Calculated properties

Ba-In-Al compound Ba₃In₂Al₂ (C2/m, #12) by r2SCAN → elastic constant (C44) 25.7 GPa, elastic constant (C55) 21.1 GPa, elastic constant (C66) 9.4 GPa, elastic constant (C15) 1.2 GPa, elastic constant (C25) -0.6 GPa, elastic constant (C35) 10.4 GPa
Y₈Sn₃AsTe₄ (R3̄m, #166) by r²SCAN+rVV10 → interband ε2 (0.5 eV) 2.6, interband ε2 (0.75 eV) 5.8, interband ε2 (1 eV) 8.1, interband ε2 (1.25 eV) 12, interband ε2 (1.5 eV) 12, interband ε2 (2 eV) 11